hydrogen-terminated silicon (100) in the 2×1 reconstruction (one H at each end of every dimer), one impact of a neutral 15 eV Ar atom, 0° incidence, aimed 0.1 Å from the midpoint of the widest opening between the uppermost atoms, line of flight 1.91 Å from a Si atom lying 1.2 Å beneath the top and 0.15 Å from another Si atom lying 2.5 Å beneath the top, T_slab = 0 K, depths below the topmost host atom (negative above) / r²SCAN molecular dynamics (remark: one trajectory, not a mean) / kinetic energy of the slab (at 1.3 fs): 0.00 eV / kinetic energy of the slab (at 8.9 fs): 0.00 eV / kinetic energy of the slab (at 16.6 fs): 0.01 eV / kinetic energy of the slab (at 24.3 fs): 0.01 eV / kinetic energy of the slab (at 32.3 fs): 0.07 eV / kinetic energy of the slab (at 41.5 fs): 0.75 eV
α-cristobalite SiO2(101) with 4.9 F per nm², one impact of a neutral 50 eV Ar atom, incident along the normal, on a line that passes 0.67 Å from F 0.9 Å above the top and 1.21 Å from Si 0.6 Å below the top, slab at 0 K, depths below the host's highest atom, negative above it / r²SCAN molecular dynamics (remark: one trajectory, not a mean) / kinetic energy of the slab (at 0.8 fs): 0.00 eV / kinetic energy of the slab (at 5 fs): 0.00 eV / kinetic energy of the slab (at 9.2 fs): 0.03 eV / kinetic energy of the slab (at 13.4 fs): 1.50 eV / kinetic energy of the slab (at 16.1 fs): 6.50 eV / kinetic energy of the slab (at 19.2 fs): 13.13 eV
m-HfO2(-111) fluorinated to 18.3 F atoms/nm², one impact of a neutral 75 eV Ar atom, normal-incidence trajectory aimed 0.1 Å off the highest atom (F), 0.08 Å from F at height 1.8 Å above the top and 0.69 Å from top-level Hf, slab at 0 K, depths from the highest host atom, positive downward / r²SCAN molecular dynamics (remark: one trajectory, not a mean) / kinetic energy of the slab (at 0.7 fs): 0.00 eV / kinetic energy of the slab (at 4.1 fs): 0.00 eV / kinetic energy of the slab (at 7.5 fs): 0.03 eV / kinetic energy of the slab (at 11.1 fs): 1.79 eV / kinetic energy of the slab (at 14.6 fs): 15.09 eV / kinetic energy of the slab (at 16.5 fs): 22.74 eV